DFT results

r2SCAN run on Si2V (space group P6_222), phosphorus trapped by the vanadium vacancy, P coordinated by 8 Si and 4 V, one Si atom displaced from its own site onto the V sublattice finished: vibrational energy ħω of P in the fixed host (lowest of three modes) = 38 meV, vibrational energy ħω of P in the fixed host (middle of three modes) = 39 meV, vibrational energy ħω of P in the fixed host (highest of three modes) = 47 meV